First-principles data

We ran r2SCAN + SOC on mobile holes (h⁺) in double perovskite NbScCa₂O₆ (remark: The holes are so heavy that they may hop rather than move in bands, which the calculation assumes) and found that its Seebeck coefficient at 900 K (doping 1e+18 per cm³) is 930 μV/K, its Seebeck coefficient at 900 K (doping 1e+19 per cm³) is 732 μV/K, its Seebeck coefficient at 900 K (doping 1e+20 per cm³) is 534 μV/K and its Seebeck coefficient at 900 K (doping 1e+21 per cm³) is 337 μV/K.

We ran HSE06 + SOC on mobile holes (h⁺) in Ca₂Ba₂Sb₂O [I4/mmm] and found that its Seebeck coefficient at 300 K (doping 1e+18 per cm³) is 361 μV/K, its Seebeck coefficient at 300 K (doping 1e+19 per cm³) is 177 μV/K and its Seebeck coefficient at 300 K (doping 1e+20 per cm³) is 52 μV/K.